Computed values

an isolated system of one neutral zinc atom and one neutral mercury atom (lowest electronic state found, head-on collision, by centre-of-mass energy) was studied in scalar-relativistic r2SCAN (remark: not checked against measurements), where its minimum internuclear distance at a collision energy of 1 eV equals 2.201 Å, its minimum internuclear distance at a collision energy of 3 eV equals 1.964 Å, its minimum internuclear distance at a collision energy of 10 eV equals 1.688 Å, its minimum internuclear distance at a collision energy of 30 eV equals 1.432 Å, its minimum internuclear distance at a collision energy of 100 eV equals 1.155 Å and its minimum internuclear distance at a collision energy of 300 eV equals 0.908 Å.